{"compound": "triclinic K6B2Sb2AsP", "space_group": "P1, #1", "method": "HSE06", "remark": "doubtful: it includes the strain energy of another functional's geometry", "ΔE_mix vs. P1 K6B2AsP3 and P1 K6B2Sb3As [meV atom⁻¹]": -3.555}